At the r2SCAN+SOC level, Si4GeSn3 in Pmm2 shows a near-Fermi-level density of states (DOS, window half-width ≈ 0.2 eV) of 0.018 states/eV per atom.